IO2F in P212121; r²SCAN and r²SCAN+rVV10 (remark: signs depend on the cell's orientation); electro-optic coefficient r63: 9.44 pm/V; electro-optic coefficient r52: 8.61 pm/V; electro-optic coefficient r41: 5.75 pm/V
monoclinic Zn2GeSiN4 in P21, hole transport; HSE06 + spin-orbit coupling; thermopower at 600 K for a doping level of 1e+18 cm⁻³: 802 μV/K; thermopower at 600 K for a doping level of 1e+19 cm⁻³: 603 μV/K; thermopower at 600 K for a doping level of 1e+20 cm⁻³: 406 μV/K; thermopower at 600 K for a doping level of 1e+21 cm⁻³: 219 μV/K